r²SCAN gives LiPbSb (space group No. 216) a theoretical density of 7.21 g/cm^3, a ΔE vs. competing phases of 85 meV atom⁻¹ and a cohesive energy of 2.60 eV/atom.
r²SCAN gives RaAgAu (space group No. 194) a theoretical density of 9.59 g/cm^3, a ΔE vs. competing phases of -4 meV atom⁻¹, a cohesive energy of 3.10 eV/atom and a total density of states (TDOS) at EF of 0.32 per eV per atom.
r²SCAN predicts that BaMg2Ge2O7 (space group C2/c) (no spin) has a theoretical density of 4.37 g/cm^3 and a cohesive energy of 5.27 eV/atom.
r²SCAN gives CsRuCuAs2 (space group No. 119) a theoretical density of 6.16 g/cm^3, a ΔE vs. competing phases of 59 meV atom⁻¹, a cohesive energy of 3.68 eV/atom and a total density of states (TDOS) at EF of 0.45 per eV per atom.
r²SCAN predicts that LiSb2Te (space group No. 164) has a theoretical density of 5.88 g/cm^3, a ΔE vs. competing phases of 335 meV atom⁻¹, a cohesive energy of 2.37 eV/atom and a total density of states (TDOS) at EF of 0.41 per eV per atom.
r2SCAN+rVV10 predicts that MoReTe2 (space group Pm) has a theoretical density of 8.33 g/cm^3, a ΔE vs. competing phases of 70 meV atom⁻¹, a cohesive energy of 4.91 eV/atom and a total density of states (TDOS) at EF of 0.29 per eV per atom.
r²SCAN predicts that LiPt2Be (space group No. 123) has a theoretical density of 14.49 g/cm^3, a ΔE vs. competing phases of 29 meV atom⁻¹, a cohesive energy of 4.90 eV/atom and a total density of states (TDOS) at EF of 0.24 per eV per atom.
PBEsol gives ScIr2In (space group No. 225) a theoretical density of 13.92 g/cm^3 and a total density of states (TDOS) at EF of 0.12 per eV per atom.
PBEsol gives BaMgGa (space group No. 129) a theoretical density of 4.36 g/cm^3 and a total density of states (TDOS) at EF of 0.82 per eV per atom.
r²SCAN gives PtSe (space group No. 148) a theoretical density of 11.62 g/cm^3, a cohesive energy of 4.23 eV/atom and a total density of states (TDOS) at EF of 0.574 per eV per atom.
PBEsol gives alpha-Li2O a theoretical density of 2.07 g/cm^3. In experiments on it, the density is 2.013 g/cm³ (given as specific gravity).
r²SCAN gives LuScW2N6 (space group Pc) a theoretical density of 9.82 g/cm^3, a ΔE vs. competing phases of 44 meV atom⁻¹ and a cohesive energy of 6.43 eV/atom.
r2SCAN+rVV10 predicts that SrLa2GeSe2 (space group I4mm) has a theoretical density of 5.55 g/cm^3, a ΔE vs. competing phases of 48 meV atom⁻¹, a cohesive energy of 5.19 eV/atom and a total density of states (TDOS) at EF of 0.20 per eV per atom.
r²SCAN gives RbOCN (space group Cmc21) a theoretical density of 2.78 g/cm^3 and a cohesive energy of 5.06 eV/atom.
r²SCAN gives TiSiTe (space group No. 129) a theoretical density of 5.39 g/cm^3, a ΔE vs. competing phases of 11 meV atom⁻¹, a cohesive energy of 4.55 eV/atom and a total density of states (TDOS) at EF of 0.32 per eV per atom.
r²SCAN predicts that NiCu4Zn (space group No. 65) has a theoretical density of 9.11 g/cm^3, a ΔE vs. competing phases of 21 meV atom⁻¹, a cohesive energy of 3.68 eV/atom and a total density of states (TDOS) at EF of 0.32 per eV per atom.
r²SCAN predicts that Dy4Ge3S12 (space group No. 161) has a theoretical density of 5.08 g/cm^3 and a ΔE vs. competing phases of 19 meV atom⁻¹.
PBEsol predicts that Na2MgP (space group No. 129) has a theoretical density of 1.69 g/cm^3 and a total density of states (TDOS) at EF of 0.14 per eV per atom.
r2SCAN+rVV10 predicts that BiCl3 (space group No. 194) has a theoretical density of 4.06 g/cm^3, a ΔE vs. competing phases of 104 meV atom⁻¹ and a cohesive energy of 2.74 eV/atom. Experiment gives BiCl3 (Pna21) a density of 4.75 g/cm³ (printed as specific gravity) and a cohesive energy of 951.2 kJ/mol, or 2.465 eV per atom (298 K, enthalpy of atomisation at 298.15 K).
PBE predicts that Li2PtSn (space group No. 216) has a theoretical density of 8.47 g/cm^3, a ΔE vs. competing phases of -107 meV atom⁻¹, a cohesive energy of 3.63 eV/atom and a total density of states (TDOS) at EF of 0.34 per eV per atom.
r²SCAN predicts that TlPtSe (space group No. 198) has a theoretical density of 11.94 g/cm^3, a ΔE vs. competing phases of 147 meV atom⁻¹, a cohesive energy of 3.70 eV/atom and a total density of states (TDOS) at EF of 0.40 per eV per atom.
r²SCAN gives CsAs2F7 (space group No. 5) a theoretical density of 3.49 g/cm^3, a ΔE vs. competing phases of 18 meV atom⁻¹ and a cohesive energy of 3.71 eV/atom.
r²SCAN gives WCo2P3 (space group No. 187) a theoretical density of 8.65 g/cm^3, a cohesive energy of 5.07 eV/atom and a total density of states (TDOS) at EF of 0.388 per eV per atom.
r2SCAN+rVV10 gives LiBe2F5 (space group No. 4) a theoretical density of 2.36 g/cm^3, a ΔE vs. competing phases of 21 meV atom⁻¹ and a cohesive energy of 5.16 eV/atom.